Calculated properties

| Compound | Symmetry | System | Theory | Remark | Enthalpy of formation [eV atom⁻¹] |
|---|---|---|---|---|---|
| intermetallic Ni3CuAl6 | #156 | - | HSE | doubtful: it includes the strain energy of another functional's geometry | -0.59 |
| intermetallic Pt3Cu4 | #160 | - | PET-OMAD-S (machine-learned potential) | - | -0.08 |
| Al3P2As | #156 | - | LDA | - | -0.56 |
| HgGe3C2 | #156 | - | LDA | doubtful: it includes the strain energy of another functional's geometry | 0.97 |
| intermetallic Sr3Bi2 | #167 | - | GGA-PBEsol | - | -0.83 |
| In3AlN2P2 | Cm | - | optB88-vdW | doubtful: it includes the strain energy of another functional's geometry | -0.23 |
| intermetallic Au3PdSn3 | #148 | - | HSE | - | -0.14 |
| ytterbium palladium platinum antimonide Yb2PdPtSb2 | #115 | - | r²SCAN | - | -1.07 |
| InYPo2 | R-3m | - | HSE | doubtful: it includes the strain energy of another functional's geometry | -0.93 |
| cobalt gallium tin germanide Co3Ga2SnGe | #15 | ferromagnetic | r2SCAN+rVV10 | doubtful: it includes the strain energy of another functional's geometry | -0.06 |
| magnesium nickel arsenide MgNi6As4 | #187 | - | PET-OMat-S (machine-learned potential) | - | -0.30 |
| tantalum arsenide Ta4As5 | #87 | - | r²SCAN | - | -0.30 |
| ruthenium gold phosphide RuAuP | #216 | - | LDA | - | 0.00 |
| lead tin mercury sulfide Pb2Sn2HgS5 | #8 | Cm-type order, 50% pairs of dissimilar atoms | r²SCAN | - | -0.47 |
| Cs2MnFeC6N6 | #225 | - | mBEEF | doubtful: it includes the strain energy of another functional's geometry | -0.35 |
| intermetallic TaMoCo6 | #107 | - | GGA-PBEsol | - | -0.14 |
| BiTaO4 | Cmc21 | - | BEEF-vdW | doubtful: it includes the strain energy of another functional's geometry | -2.27 |
| Ag7Pb | Fm-3m | - | SCAN+rVV10 | - | 0.07 |